Task: estimate the PBEsol result for Si-II (+2% biaxial strain parallel to (001)).
Answer: density of states within about 0.2 eV of the Fermi level 0.365 states/eV per atom, mean Fermi velocity 12.63 10⁵ m/s, energy relative to the unstrained cell 6.902 meV/atom and mean in-plane stress, positive in tension 3.994 GPa

Task: estimate the PBEsol result for NaCl-type AgCl (+0.8% biaxial strain parallel to (111)).
Answer: energy relative to the unstrained cell 0.176 meV/atom and mean in-plane stress, positive in tension 0.204 GPa

Task: estimate the r2SCAN+D3(BJ) result for mercury bromide (HgBr) (#139) (uniaxial strain ε = -1.6% along [100]).
Answer: hole mass (harmonic mean over directions) 0.715 m_e, energy relative to the unstrained cell 0.041 meV/atom and uniaxial stress, positive in tension -0.021 GPa

Q: What does optB88-vdW give for GeSi5 (#12) (uniaxial strain ε = +1% along [010])?
A: The calculated smallest direct gap is 0.779 eV.